DFT results

formula & case & method & remark & E$_{seg}$ relative to a substitutional site in bulk Rh (negative if bound) [eV] \\
\hline
Pd at the Σ5 symmetric tilt grain boundary on the (210) plane with [001] tilt axis in fcc Rh & solute on the Rh site 1.8 Å away from the interface plane, boundary area of 0.81 nm² per solute atom & r2SCAN meta-GGA & this method missed its lab check & -0.19 \\